Computed values

* amorphous In-Zn oxide (In:Zn = 1:5), O atom (neighbours Zn at 1.89 Å (which has 4 O), Zn at 1.97 Å (4 O), Zn at 1.98 Å (4 O), Zn at 2.05 Å (4 O)), defect-free, quenched sample 5, 1 eV broadening, energy scale calibrated to ZnO's measured peak: r2SCAN with a full core hole (remark: not checked against measurements; a learned potential made the glass) O K-edge absorption cross section at the 1st of 2 peaks 1.15 Mb, O K-edge absorption cross section at the 2nd of 2 peaks 0.50 Mb